Computed values

According to r²SCAN, triclinic ScGaGeSiO7 (P1) (under biaxial strain of -1% in the (001) plane) (remark: without LO-TO splitting) has a highest optical phonon frequency at Γ of 1075 cm⁻¹.
At the r2SCAN+rVV10 level, an ultrathin sheet of GeSc2Se4 (biaxially strained in plane by -1.5%) shows a ⟨dNN⟩ of 2.613 Å, an out-of-plane distance between the outermost atoms of 10.71 Å, a shortest Ge–neighbor distance in the first coordination shell of 2.569 Å and a longest center-to-vertex distance in the Ge coordination polyhedron of 2.569 Å.
According to r2SCAN0, ScTaO4 (P-4m2) (on the lattice of AlTaO4) has a calculated minimum direct band gap of 5.700 eV.
According to PBE+D3(BJ), hexagonal ordered In0.5Ga0.5Te (P-6m2) (under biaxial strain of +1.6% in the (0001) plane) has an εzz (z normal to the (0001) plane) of -0.928 %.
At the GGA-PBEsol level, cubic Sr2TiSnO6 (Fm-3m) (under biaxial strain of -2% in the (001) plane) (remark: doubtful) shows a hole conductivity effective mass (directional harmonic mean) of 1.066 m0.
At the GGA-PBE level, cubic K2WCl6 (Fm-3m) shows a compression modulus of 13 GPa.
According to GGA-PBEsol, LiCdSn (P63/mmc) (on the lattice of LiMgSn) has a ⟨dNN⟩ of 2.922 Å and a mean Cd-site bond distance (CN = 11) of 3.097 Å.
At the GW (G0W0@PBE) level, trigonal ordered W0.5Mo0.5SeTe (P3m1) (at 3 GPa) (remark: doubtful) shows a calculated minimum direct band gap of 1.549 eV.